First-principles data

According to r2SCAN meta-GGA, CaGe₂S₃ in P3̄m1, #164 has an electron effective mass of 0.26 m_e. At the GGA-PBEsol level, Ru₂NiAl in P4/mmm, #123 shows a lowest optical phonon at the zone centre (negative if imaginary) of 56.39 cm⁻¹.